RbErS2(0001)/SrMoO4(112) heterostructure | r2SCAN+rVV10 with HSE06 band edges (remark: 4f levels left out) | valence-band offset (RbErS2 minus SrMoO4) 4.44 eV | conduction-band offset (RbErS2 minus SrMoO4) 2.43 eV
Cu2HgSiS4(110)/ZnGeN2(100) heterostructure | r2SCAN+rVV10 with HSE06 band edges | valence-band offset (Cu2HgSiS4 minus ZnGeN2) 1.10 eV | conduction-band offset (Cu2HgSiS4 minus ZnGeN2) -0.53 eV